Simulation summary

Formula	Symmetry	System	Method	Lowest optical phonon at the zone centre (negative if imaginary) [cm⁻¹]
Al2 In1 N5 Sc2	C2/m	-	PET-OMat-S (machine-learned potential)	131.3
Pb3 Se2 Te1	P-3m1	biaxial ε_∥ = +0.75%, (0001) plane	PBEsol	40.44
Al2 C3 Zr5	R-3m	-	PET-OMat-S (machine-learned potential)	56.79
beta-nickel diarsenide	-	+3.6% uniaxial deformation along [010]	PBEsol	115.6
Bi1 Br2 F2 Na1	P4mm	-	PBE	-42.51
Mo1 Re1 S4	P-6m2	-	rev-vdW-DF2	30.40
Bi2S3 (bismuth(III) sulfide)	-	ultrathin sheet, ε_biax = +2.4% in plane	SevenNet-0 (machine-learned potential)	27.83
wurtzite ZnSe	P63mc	-	PBEsol	54.66